[r²SCAN+U and HSE06] Co5 Ga1 S8 (F-43m): frequency of the most intense IR-active phonon = 364 cm⁻¹, integrated intensity of the strongest infrared absorption band = 773 km/mol, total infrared intensity = 1562 km/mol, highest polar longitudinal optical phonon frequency = 399 cm⁻¹
[r²SCAN+U and HSE06] Mn2 O6 Sr3 (I4/mmm): frequency of the most intense IR-active phonon = 546 cm⁻¹, integrated intensity of the strongest infrared absorption band = 3944 km/mol, total infrared intensity = 10386 km/mol, highest polar longitudinal optical phonon frequency = 731 cm⁻¹
[r²SCAN+rVV10 and r²SCAN] Pr1 Rb1 S2 (R-3m): frequency of the most intense IR-active phonon = 168 cm⁻¹, integrated intensity of the strongest infrared absorption band = 1236 km/mol, total infrared intensity = 1522 km/mol, highest polar longitudinal optical phonon frequency = 286 cm⁻¹
[r2SCAN meta-GGA] O12 S3 Ti1 Zn1 (R3c): frequency of the most intense IR-active phonon = 929 cm⁻¹, integrated intensity of the strongest infrared absorption band = 4329 km/mol, total infrared intensity = 22243 km/mol, highest polar longitudinal optical phonon frequency = 1307 cm⁻¹
[r²SCAN+rVV10 and r²SCAN] Ir1 Nb1 Se4 (Cm): frequency of the most intense IR-active phonon = 191 cm⁻¹, integrated intensity of the strongest infrared absorption band = 552 km/mol, total infrared intensity = 1172 km/mol, highest polar longitudinal optical phonon frequency = 325 cm⁻¹
[r²SCAN+rVV10 and r²SCAN] Dy3NTe3 (P21/c): frequency of the most intense IR-active phonon = 541 cm⁻¹, integrated intensity of the strongest infrared absorption band = 1389 km/mol, total infrared intensity = 5210 km/mol, highest polar longitudinal optical phonon frequency = 586 cm⁻¹
[r2SCAN meta-GGA] Cu2 Ge1 O3 (Cc): frequency of the most intense IR-active phonon = 697 cm⁻¹, integrated intensity of the strongest infrared absorption band = 385 km/mol, total infrared intensity = 2516 km/mol, highest polar longitudinal optical phonon frequency = 789 cm⁻¹
[r²SCAN+U and HSE06] Ca1 O7 Si2 V1 (C2): frequency of the most intense IR-active phonon = 955 cm⁻¹, integrated intensity of the strongest infrared absorption band = 2418 km/mol, total infrared intensity = 12786 km/mol, highest polar longitudinal optical phonon frequency = 1123 cm⁻¹
[r2SCAN meta-GGA] SnO(SO4) (C2/c): frequency of the most intense IR-active phonon = 1113 cm⁻¹, integrated intensity of the strongest infrared absorption band = 1344 km/mol, total infrared intensity = 5117 km/mol, highest polar longitudinal optical phonon frequency = 1235 cm⁻¹
[r²SCAN+U and HSE06] chromium(III) tantalate (I4_1md): frequency of the most intense IR-active phonon = 530 cm⁻¹, integrated intensity of the strongest infrared absorption band = 1558 km/mol, total infrared intensity = 7833 km/mol, highest polar longitudinal optical phonon frequency = 817 cm⁻¹
[r²SCAN+U and HSE06] F6 Mo1 W1 (R-3): frequency of the most intense IR-active phonon = 477 cm⁻¹, integrated intensity of the strongest infrared absorption band = 1480 km/mol, total infrared intensity = 2618 km/mol, highest polar longitudinal optical phonon frequency = 619 cm⁻¹
[r2SCAN meta-GGA] barium tetrafluoridobromate(III) (I-4): frequency of the most intense IR-active phonon = 454 cm⁻¹, integrated intensity of the strongest infrared absorption band = 1360 km/mol, total infrared intensity = 3571 km/mol, highest polar longitudinal optical phonon frequency = 576 cm⁻¹